| compound | case | theory | remark | U_eff [eV] |
|---|---|---|---|---|
| O at an interstitial site in amorphous InGaZnO₄ formed by cooling at 270 K/ps | peroxide when q = 0, with d(O–Zn) = 1.91, 1.98 Å for one O, d(O–Ga) = 1.91 Å and d(O–Zn) = 2.16 Å for the other | HSE06 (relaxed in HSE06) | a learned potential made the glass; not checked against measurements, and a related check on crystals missed; one site in one model | -0.78 |